Calculated properties

| crystal | space group | case | functional | remark | result |
|---|---|---|---|---|---|
| Sc at the Σ11 (113)[1-10] symmetric tilt grain boundary in fcc Rh | - | one solute atom per 0.84 nm² | DFT-r2SCAN | not checked against measurements | free-surface segregation energy from a substitutional site in bulk Rh (negative if bound) (solute at its most stable site on either fracture surface) -0.56 eV |
| amorphous Ga-Zn oxide (Ga:Zn = 1:1) | - | Zn atom (neighbours O at 1.87, 1.90 and 1.91 Å; nearest metal Ga at 3.03 Å; 2.11 Å from the defect) at an O vacancy (charge +1; the missing O was bonded to 1 Ga and 3 Zn; nearest metals Ga at 1.8 Å, Zn at 2.1 Å, Zn at 2.7 Å, Ga at 2.8 Å and Zn at 3.1 Å) | HSE06 on r²SCAN geometries | not checked against measurements; a learned potential made the glass; the isotropic part lacks core polarization; this form is never the stable one in HSE06 | isotropic ⁶⁷Zn hyperfine coupling 1.1 MHz; principal ⁶⁷Zn hyperfine value (smallest in size) -0.9 MHz; principal ⁶⁷Zn hyperfine value (middle in size) -1.8 MHz; principal ⁶⁷Zn hyperfine value (largest in size) 5.9 MHz |
| isolated Ar⁰–V⁰ atom pair | - | lowest-energy state found, with respect to the isolated atoms | scalar-relativistic CCSD(T) | not checked against measurements | interaction energy (1.8 Å apart) 3.743 eV; interaction energy (2 Å apart) 1.732 eV; interaction energy (2.2 Å apart) 0.892 eV; interaction energy (2.4 Å apart) 0.544 eV; interaction energy (2.6 Å apart) 0.378 eV; interaction energy (2.8 Å apart) 0.270 eV |
| RuAl | Pm-3m | in tension along [111], other stresses relaxed | DFT-r2SCAN | run without spin, though a magnetic state lies lower at the highest stress | transverse strain (along [1-10], at 1% tensile strain) -0.3 %; transverse strain (along [1-10], at 2.5% tensile strain) -0.6 %; transverse strain (along [1-10], at 5% tensile strain) -1.2 %; transverse strain (along [1-10], at 7.5% tensile strain) -1.8 %; transverse strain (along [1-10], at 10% tensile strain) -2.4 %; transverse strain (along [1-10], at 12.5% tensile strain) -3.0 % |
| amorphous In-Ga-Zn oxide (In:Ga:Zn = 3:1:2) | - | O atom (bonded to 4 In; 3.84 Å from the defect) at interstitial H (charge -1; as H on metal; nearest metals Zn at 1.6 Å, Zn at 1.7 Å, Ga at 3.1 Å, In at 3.3 Å and In at 3.3 Å) | HSE06 on r²SCAN geometries | such values missed their lab check; a learned potential made the glass; usually not the lowest form at this charge; the sign means little, as η is near 1 | quadrupole coupling C_Q of ¹⁷O 2.17 MHz |
| gas-phase dissociative electron attachment e⁻ + MoCp2(OH) → MoCp(OH)⁻ + Cp | - | - | B2GP-PLYP-D3(BJ)//ωB97X-D3(BJ) | not checked against measurements; spin-contaminated; an electronic state is unsure | thermochemical threshold energy at 0 K 3.49 eV |
| reaction Ru(C2H5)Cp(CO)2* → Ru(C2H5)Cp(CO)* + CO* on Ru(0001) precovered with 1.9 (Cp) per nm² | - | simulation cell of 1.59 nm² in the surface plane | rev-vdW-DF2 | this method missed its lab check on clean surfaces' barriers | activation barrier from the adsorbed reactant 0.13 eV; energy of the transition state relative to the gas-phase reactant -2.68 eV; energy of the transition state less that on the clean surface, both relative to the gas 0.01 eV |
| the reaction 13/15 Al3Ta(s) + TaI5(g) → 14/15 Ta2Al(s) + 5/3 AlI3(s) | - | - | RPBE//rev-vdW-DF2 | this method missed its lab check, putting depositions too far uphill | electronic reaction energy -0.88 eV; reaction free energy with each gas at 1 bar (200 °C) -0.06 eV; reaction free energy with each gas at 1 bar (300 °C) 0.09 eV; reaction free energy with each gas at 1 bar (400 °C) 0.24 eV |